Calculated properties

Compound, System, Functional, Remark, Result
Si(100)-(2×1):H with one H per dimer atom, "etch step (*Si)2(*SiH)SiF + HF(g) → (*Si)(*SiH)SiF2 + *SiH (HF breaking the Si-Si back bond; biaxially strained by -2%), 1.14 nm² surface cell", HSE06-D3(BJ)//r2SCAN+rVV10, not checked against measurements, reactant adsorption energy (negative if bound) -0.32 eV; energy change on forming the product from the separated reactants -0.56 eV
β-Si3N4(0001) with 6.0 NH2 and 6.0 NH per nm², "gain peak (mostly the scissor of NH2 bonded to Si) in the infrared difference spectrum (after less before, reacting groups only, field normal to the surface, 20 cm-1 line width) of the step N-H* + SiMe3Cl → N-SiMe2Cl* + CH4, 1.5 nm² cell", r2SCAN+rVV10, such values missed their lab check in r2SCAN+rVV10; the product may have lower forms, harmonic normal-mode frequency 1548 cm^-1